Simulation summary

Crystal	Symmetry	Functional	Remark	Magnetization M [μ_B/atom]
TaTi₇C₈	Fm3̄m, no. 225	r²SCAN	-	0.0
CoNiMgCuSe₄	P2₁/m, no. 11	r2SCAN+rVV10	the magnetic order is undecided	0.1
YFe4Si2	Pnnm	GGA-PBEsol	the magnetic order is undecided	0.0
Sn₂ZnV₂	Pm, no. 6	r²SCAN	-	0.0
Sc₂Fe₂Ba₃Ge₂O₅	I4/mmm, no. 139	r²SCAN	-	0.0
AuSr₃PO₂	P3, no. 143	r²SCAN	-	0.0
Cs₂Se₂O₇	C2/c, no. 15	r²SCAN	-	0.0
AlMnThGe	Cmcm, no. 63	r²SCAN	-	0.0